Computed values

* monoclinic AgInTeSe (space group Cc, monoclinic): r²SCAN hole Fröhlich coupling constant 0.34, electron Fröhlich coupling constant 0.16
* monoclinic NbSb3O8 (space group Pc, monoclinic): r²SCAN maximum phonon frequency 870 cm^-1, zone-center wavenumber νLO of the highest longitudinal mode 868 cm^-1, mean phonon frequency 354 cm^-1, Debye characteristic temperature from the first moment of the phonon spectrum 678 K, width of the largest phonon bandgap 22 cm^-1, zero-point vibrational energy 65.7 meV atom⁻¹
* monoclinic MgHgSe2 (space group Cm, monoclinic): r2SCAN+rVV10 isochoric specific heat capacity (298 K) 0.248 kJ/(kg K)
* rhombohedral Sr3Ca5Te8 (space group R-3m, rhombohedral): r2SCAN+rVV10 (remark: without LO-TO splitting) highest Γ-point phonon frequency 205 cm^-1
* tetragonal Sr4SnS5 (space group I4, tetragonal): r2SCAN+rVV10 phonon contribution to the Helmholtz free energy (T = 50 K) 28 meV atom⁻¹, phonon contribution to the Helmholtz free energy (T = 100 K) 24 meV atom⁻¹, phonon contribution to the Helmholtz free energy (T = 200 K) 3 meV atom⁻¹, phonon contribution to the Helmholtz free energy (T = 298 K) -29 meV atom⁻¹, phonon contribution to the Helmholtz free energy (T = 600 K) -169 meV atom⁻¹, phonon contribution to the Helmholtz free energy (T = 1000 K) -415 meV atom⁻¹
* trigonal BiMgRuO6 (space group P-31c, trigonal): r²SCAN root mean square atomic displacement (O, ∥ c, 298 K) 0.082 angstrom, rms vibrational amplitude of oxygen in a direction perpendicular to c at 298 K 0.080 angstrom
* NaC3H2O3N3·H2O (space group P-1): r2SCAN+rVV10 distance to the convex hull 5 meV atom⁻¹, energy of cohesion 4.88 eV atom⁻¹, D_calc 1.98 g cm⁻³
* tetragonal LiLuF4 (space group I4_1/a, tetragonal), evaluated at temperature T = 600 K: r²SCAN median phonon mean free path for heat conduction 17 nm, median phonon group velocity (heat-carrying modes) 2.3 km s⁻¹, median τ of heat-carrying phonons 6.9 ps
* monoclinic K2Ag4S3 (space group C2/m, monoclinic): r²SCAN rms vibrational amplitude of K in the a direction at 298 K 0.143 angstrom, r.m.s. amplitude of vibration of potassium parallel to the b axis at 298 K 0.156 angstrom, root mean square atomic displacement (K, ∥ c, 298 K) 0.142 angstrom, rms vibrational amplitude of Ag in the a direction at 298 K 0.178 angstrom, r.m.s. amplitude of vibration of silver parallel to the b axis at 298 K 0.181 angstrom, root mean square atomic displacement (Ag, ∥ c, 298 K) 0.163 angstrom
* orthorhombic ZnBeTe2 (space group Pmc2_1, orthorhombic): r2SCAN and r2SCAN+rVV10 static dielectric constant ε0 9.1
* Ag2Ti4O9 (space group C2/m): r2SCAN + SOC σ/τ at zero doping and T = 900 K 4.9e-05 ×10¹⁸ per Ω m s
* cubic Ba2AgTaO6 (space group Fm-3m, cubic): r²SCAN maximum phonon frequency 777 cm^-1, mean phonon frequency 271 cm^-1, Debye characteristic temperature from the first moment of the phonon spectrum 519 K, width of the largest phonon bandgap 89 cm^-1, zero-point vibrational energy 50.3 meV atom⁻¹, isochoric specific heat capacity (298 K) 0.319 kJ/(kg K)
* monoclinic BeSiAsP (space group Cc, monoclinic): HSE06 + SOC intrinsic Seebeck coefficient at 900 K -92 μV K⁻¹
* triclinic Ba3Al4O9 (space group P-1, triclinic), electrons in the conduction band: r2SCAN + SOC Seebeck coefficient α for a doping density of 1e+18/cm³ at 600 K -484 μV K⁻¹, Seebeck coefficient α for a doping density of 1e+19/cm³ at 600 K -288 μV K⁻¹, Seebeck coefficient α for a doping density of 1e+20/cm³ at 600 K -117 μV K⁻¹
* SiSe2 (space group P21/c): r2SCAN+rVV10 calculated direct gap Eg^dir 2.75 eV
* tetragonal La3Si6N11 (space group P4bm, tetragonal): r²SCAN (remark: signs depend on the cell's orientation) Pockels coefficient r33 -2.16 pm/V, Pockels coefficient r13 -2.01 pm/V, Pockels coefficient r51 -0.82 pm/V